DFT results

DD-PBE0 on HSE06 geometries predicts that the Sn_Hf-Cu_i complex in monoclinic hafnium(IV) oxide (charge +2, spin 1/2, about C1 symmetry, nucleus: Hf with 7 O at 2.05 to 2.21 Å, 2.96 Å from the atom with the most spin) (remark: hardly checked against measurements for such a metal; the isotropic part lacks core polarization) has an isotropic ¹⁷⁷Hf hyperfine coupling a of -3.69 MHz and an axial ¹⁷⁷Hf hyperfine coupling b (A∥ = a + 2b) of 0.14 MHz.

DD-PBE0 on HSE06 geometries predicts that the point defect Mn_Hf in hafnium(IV) silicate (HfSiO4) in I4_1/amd, tetragonal (charge -1, spin 2, about C2v symmetry, nucleus: Hf with 8 O at 2.01 to 2.28 Å, 3.64 Å from the atom with the most spin, mean of 2 alike) (remark: hardly checked against measurements for such a metal; the isotropic part lacks core polarization) has an isotropic ¹⁷⁷Hf hyperfine coupling a of 0.61 MHz and an axial ¹⁷⁷Hf hyperfine coupling b (A∥ = a + 2b) of 0.12 MHz.

DD-PBE0 on HSE06 geometries gives the C_O-F_O complex in hafnium zirconate (HfZrO4) in Pc, monoclinic (polar orthorhombic phase, Hf and Zr in alternate (001) planes, charge -2, spin 1/2, on the O site with 1 Hf and 2 Zr at a mean 2.11 Å and the O site with 2 Hf and 2 Zr at a mean 2.19 Å, about C1 symmetry, nucleus: Hf with 7 O at 2.03 to 2.26 Å, 3.38 Å from the atom with the most spin) (remark: hardly checked against measurements for such a metal; the isotropic part lacks core polarization) an isotropic ¹⁷⁷Hf hyperfine coupling a of 30.1 MHz and an axial ¹⁷⁷Hf hyperfine coupling b (A∥ = a + 2b) of -0.88 MHz.